DFT results

Calculations on CH2NH adsorbed on Pt(111) with detailed balance with unit sticking on r²SCAN+rVV10//rev-vdW-DF2 (remark: the same calculation in rev-vdW-DF2 missed its lab check on binding energies) yield a log10 of the desorption rate constant in s⁻¹ (200 °C) of -1.3, a log10 of the desorption rate constant in s⁻¹ (300 °C) of 2.0 and a log10 of the desorption rate constant in s⁻¹ (400 °C) of 4.4.